DFT results

We ran PET-MAD-S 1.6 (machine-learned potential) on monoclinic Au<sub>7</sub>Ag<sub>3</sub> in C2/m, no. 12 and found that its cell volume per atom is 18 A^3/atom.
We ran hybrid DFT (HSE06) on an orthorhombic YCoSn(100) slab in Pnma, no. 62 (7.2 Å thick layer) and found that its ionisation energy is 4.5 eV.
When rhombohedral RbTlI<sub>2</sub> in R-3m, no. 166 is calculated with SevenNet-l3i5 (machine-learned potential), the E<sub>f</sub> is -1.2 eV/atom.
We ran MEAM (force field) on a tetragonal TiCo<sub>3</sub>(100) slab in I4/mmm, no. 139 (3.6 Å thick layer) and found that its surface energy is 2.5 J m-2.
When an orthorhombic SrMg<sub>5</sub>In<sub>2</sub>(010) slab in Immm, no. 71 (4.3 Å thick layer) is calculated with hybrid DFT (HSE06) (remark: doubtful: it includes the strain energy of another functional's geometry), the surface energy is 0.6 J m-2.
When an orthorhombic CsHO(010) slab in Pnma, no. 62 (8.6 Å thick layer) is calculated with WC (remark: doubtful: it includes the strain energy of another functional's geometry), the surface energy is 0.3 J m-2.
We ran DFT (PBEsol) on N<sub>O</sub> (4-fold site) in orthorhombic GdNiO<sub>3</sub> in Pnma, no. 62 (sublattice concentration 1/24) (remark: doubtful) and found that its net spin magnetic moment per cell is 60.3 μB.
We ran PET-MAD-S 1.6 (machine-learned potential) on a neutral Pt-on-Bi antisite in PtBiSb in P213 (24-atom cell, from the pure elements) and found that its defect formation energy is 1.6 eV.
When a tetragonal PtNi<sub>2</sub>CuAl<sub>2</sub>(110) slab in P4mm, no. 99 (4.1 Å thick layer) is calculated with WC, the density of states within about 0.2 eV of the Fermi energy is 0.718 states/eV per atom.
We ran PET-OMat-S (machine-learned potential) on Cu2HgGeSe3Te in Amm2 and found that its cell volume per atom is 25 A^3/atom.
When trigonal Ba<sub>3</sub>Sr<sub>2</sub>Nb<sub>4</sub>O<sub>15</sub> in P3m1, no. 156 is calculated with DFT (r2SCAN), the E<sub>f</sub> is -3.3 eV/atom.
We ran DFT (r2SCAN) on In<sub>Si</sub> (9-fold site) in hexagonal LaNi<sub>6</sub>Si<sub>4</sub> in P-6m2, no. 187 (sublattice concentration 1/12) and found that its cell length a is 6.663 Å, its c lattice constant is 3.815 Å, its ⟨d⟩ from the doped site to its 9 NNs is 2.553 Å and its relative change in mean atomic volume is 2.659 %.
We ran r2SCAN+rVV10 on V<sub>Co</sub><sup>0</sup> in orthorhombic CoNi<sub>3</sub>Cu<sub>4</sub> in Cmm2, no. 35 (periodic cell with 32 atoms) and found that its density of states within about 0.4 eV of the Fermi energy is 0.811 states/eV per atom, its degree of spin polarisation around E<sub>F</sub> is -56.53 %, its net spin magnetic moment per cell is 11.63 μB and its highest spin moment of any atom is 2.032 μB.
When K<sub>i</sub><sup>0</sup> in rhombohedral KInO<sub>2</sub> in R-3m, no. 166 (28-atom simulation cell, with respect to the elemental phases) is calculated with DFT (PBEsol), the defect formation energy is 4.2 eV.
When Sn<sub>Mg</sub><sup>0</sup> (next to 3 Mg, 1 Sn and 12 Zn) in trigonal Mg<sub>3</sub>Zn<sub>8</sub>Sn in P3m1, no. 156 (periodic cell with 36 atoms) is calculated with hybrid DFT (HSE06), the density of states within about 0.4 eV of the Fermi energy is 0.258 states/eV per atom.
When Hg<sub>Cu</sub> in cubic CuBC<sub>4</sub>N<sub>4</sub> in P-43m, no. 215 (sublattice concentration 1/4) is calculated with hybrid DFT (HSE06) (remark: doubtful), the calculated maximum bandgap in the neighbourhood of the Fermi energy is 1.613 eV.
When Vac<sub>Sc</sub><sup>0</sup> (site 2 of 2) in triclinic Sc<sub>2</sub>ZnVO<sub>6</sub> in P1, no. 1 (periodic cell with 30 atoms) is calculated with r2SCAN+D3(BJ), the net spin magnetic moment per cell is 0.000 μB and the highest spin moment of any atom is 0.000 μB.
When the (101) surface of NbPt3Al2 in P4/mmm (8.2 Å film) is calculated with DFT (PBEsol), the density of states within about 0.2 eV of the Fermi energy is 0.457 states/eV per atom.
We ran DFT (r2SCAN) on a monoclinic Mg<sub>2</sub>Y<sub>6</sub>C(001) slab in C2/m, no. 12 (11.4 Å thick layer) and found that its density of states within about 0.2 eV of the Fermi energy is 1.475 states/eV per atom.
We ran MS1 on a two-dimensional structure of monoclinic TiGeTe<sub>6</sub> in C2/m, no. 12 (2-layer) and found that its ionisation energy is 4.8 eV.
When Nb substituting for U in UGeTe in I4/mmm (10% Nb) is calculated with DFT (PBEsol), the cell length a is 4.037 Å, the c lattice constant is 16.89 Å, the ⟨d⟩ from the doped site to its 9 NNs is 2.905 Å and the relative change in mean atomic volume is -1.519 %.
When HfPtS4 in C2/m is calculated with PET-MAD-S 1.6+D3(BJ) (machine-learned potential), the bulk elastic modulus is 36 GPa.
When Cl substituting for O (site 1 of 3) in Ba2CuSi2O7 in P-421m (1 in 28) is calculated with r2SCANh (remark: doubtful), the calculated maximum bandgap in the neighbourhood of the Fermi energy is 1.908 eV.
When a monoclinic Al<sub>2</sub>Te<sub>3</sub>(010) slab in Cc, no. 9 (19.0 Å thick layer) is calculated with hybrid DFT (HSE06), the calculated band gap is 1.8 eV. As measured, bulk Al2Te3 (phase not stated) has a band gap of 2.5 eV.
We ran DFT (PBEsol) on Mo substituting for Te in alpha-TeO2 in P41212 (25% Mo) (remark: doubtful: differences from other cells or methods may come from unequal k-meshes, smearings or other settings) and found that its highest spin moment of any atom is 1.070 μB.
When a neutral Y vacancy (next to 2 Ga, 6 Rh and 6 Y) in Y6Rh5Ga in C2/m (24-atom cell, from the pure elements) is calculated with SevenNet-0 (machine-learned potential), the defect formation energy is 1.6 eV.
We ran DFT (PBEsol) on a tetragonal SrPtGa<sub>3</sub>(100) slab in I4mm, no. 107 (8.7 Å thick layer) and found that its vacuum work function is 3.9 eV.
When hexagonal EuCdSn in P6<sub>3</sub>mc, no. 186 is calculated with DFT (r2SCAN) (remark: doubtful), the density of states within about 0.2 eV of the Fermi energy is 0.936 states/eV per atom.
When V2Sn3S10 in C2/m is calculated with DFT (r2SCAN), the magnetic moment is 0.1 Bohr magnetons per atom.
We ran DFT (PBEsol) on trigonal Y<sub>3</sub>Zn<sub>2</sub>Ga in P-3m1, no. 164 and found that its bulk elastic modulus is 70 GPa.
We ran hybrid DFT (HSE06) on Si<sub>Ge</sub> in tetragonal Be<sub>2</sub>SnGeAs<sub>4</sub> in I-4, no. 82 (sublattice concentration 1/4) and found that its substitutional energy is -0.1 eV.
When orthorhombic V<sub>14</sub>WMo in Cmmm, no. 65 is calculated with hybrid DFT (HSE06), the density of states within about 0.4 eV of the Fermi energy is 1.093 states/eV per atom.